Computed values

MEAM (force field) gives Fe3Co2Ni (space group P4/mmm, tetragonal) a volume of 11.6 Å³ per atom.

PET-OMat-S (machine-learned potential) gives Cu8SeS4Te3 (space group Cmm2) a volume of 18.5 Å³ per atom.

PET-OMAD-S (machine-learned potential) predicts that Al5P4As (space group I-4, tetragonal) ((001)-plane biaxial strain: -3%) has a volume of 20.3 Å³ per atom.

DFT (LDA) predicts that Ba2ZrPbO6 (space group I4/m, tetragonal) has a volume of 14.7 Å³ per atom.

DFT-PBEsol predicts that ScGaN2 (space group R-3m, rhombohedral) has a volume of 10.3 Å³ per atom.

DFT-PBE predicts that PbAl2ZrO6 (space group P4/mmm, tetragonal) has a volume of 10.5 Å³ per atom.

PBE+D3(BJ) gives SbVS4 (space group P3m1) (-2% biaxial strain in the (0001) plane) a volume of 19.3 Å³ per atom.

DFT-PBE gives RuV3O8 (space group Cmmm, orthorhombic) (remark: doubtful) a volume of 10.1 Å³ per atom.